DFT results

We ran PBEsol on ScInAl2O6 (R3) (-2% biaxial strain in the (10-10) plane) and found that its average electron effective mass is 0.42 m_0.

When HfNbTi2O8 (Cmm2) (at 2.5 GPa) is calculated with PBEsol, the net magnetic moment μ is 0.06 μB per atom.

When Re3W (#51) is calculated with PBEsol, the volume is 15.0 Å^3/atom.

We ran rev-vdW-DF2 on CrWTe4 (#187) (ε_biax = +1.2% in the (0001) plane) and found that its out-of-plane strain ε⊥ for the (0001) orientation is -1.456 %.

In the lab, Fe (Fm-3m) shows a Young's modulus of 120 GPa (austenite (fcc), 1185 K, dynamic technique), a C11 of 154 GPa (fcc, 1428 K), a C12 of 122 GPa (γ (fcc), single crystal, 1428 K, adiabatic, approximate) and a C44 of 77 GPa (fcc, 1428 K). In the lab, Fe (Im-3m) shows a shear modulus of 81.4 GPa (polycrystal, 293 K, soft). We ran MACE-MPA-0 (machine-learned potential) on fcc iron (#225) (remark: not the ground state) and found that its GH is 75.56 GPa, its Hill-averaged Young's modulus is 162.2 GPa, its single-crystal elastic constant C11 is 113.6 GPa, its single-crystal elastic constant C12 is 38.16 GPa and its single-crystal elastic constant C44 is 120.0 GPa.

We ran LDA on Rh3Ru7 (#187) and found that its DOS within ~0.2 eV of EF is 0.944 states/eV per atom.

We ran PET-OMAD-S (machine-learned potential) on Ge3C (#156) and found that its ΔHf is 0.50 eV atom⁻¹.

When Mg0.5Zn0.5O (alloy) is measured, the band gap is 4.5 eV (film). We ran GLLB-SC on ordered Mg0.5Zn0.5O (#160) and found that its calculated energy gap is 3.77 eV.

When Li2PtOsO6 (R-3) (-3% biaxial strain in the (0001) plane) is calculated with PBE, the volume is 9.8 Å^3/atom.

When AuCu2Ag (#156) (ε_biax = +2.4% in the (10-10) plane) is calculated with PW91, the calculated energy gap is 0.00 eV.

When In6IrSi2O8 (#225) (lattice parameters set to IrIn6Ge2O8 values) is calculated with SCAN (remark: doubtful), the DOS within ~0.4 eV of EF is 0.140 states/eV per atom.

We ran HSE06@PBE on SnZn2SiO6 (#146) (+3% biaxial strain parallel to (0001), zero out-of-plane strain) and found that its calculated energy gap is 3.35 eV.

We ran SevenNet-0 (machine-learned potential) on Al4Ni4CoMn (#99) and found that its bulk modulus B0 is 143 GPa.

We ran LDA on Ni6PtMn (#123) and found that its net magnetic moment μ is 0.80 μB per atom.

When TiHfMg2O6 (#107) is calculated with PBEsol, the average electron effective mass is 0.48 m_0.

When pseudobrookite magnesium dititanate is calculated with r²SCAN, the d_max from O to its first coordination shell is 2.195 Å.

We ran PBE on V3GeTe5Se (#42) (shear strain of +3% between the [010] and [001] directions) and found that its calculated lowest direct bandgap is 0.443 eV.

We ran PBEsol on Ag4PdNiSn2 (Pm) (-1% biaxial strain in the (001) plane) and found that its DOS within ~0.2 eV of EF is 0.410 states/eV per atom, its strain energy Es is 1.713 meV/atom and its mean in-plane stress (negative in compression) is -1.247 GPa.

When ordered Ge0.25Si0.75O2 (#10) is calculated with PBE0@PBE, the calculated energy gap is 6.82 eV.

When Pt2TiZn (#225) is calculated with r2SCAN+SOC, the ΔHf is -0.79 eV atom⁻¹.

When ordered Hf0.6Zr0.4N (#12) (-2.4% [001] uniaxial strain, lateral dimensions fixed) is calculated with SevenNet-0 (machine-learned potential), the strain energy Es is 10.23 meV/atom and the uniaxial stress σ (positive in tension) is -12.08 GPa.

When Sn2MgO3 (#11) is calculated with PBEsol, the mean distance between the magnesium site and the 4 closest atoms is 1.989 Å.

When LaTe (lanthanum monotelluride) (#225) (lattice parameters set to LaSe values) is calculated with PBEsol, the DOS within ~0.2 eV of EF is 0.531 states/eV per atom, the average Fermi velocity is 8.156 10⁵ m/s, the single-crystal elastic constant C11 is 342.3 GPa, the single-crystal elastic constant C12 is 25.70 GPa and the single-crystal elastic constant C44 is -1.17 GPa.

When NbTi2CN2 (#164) (ε_biax = -4.5% in the (0001) plane) is calculated with PBEsol, the out-of-plane strain ε⊥ for the (0001) orientation is 3.986 %.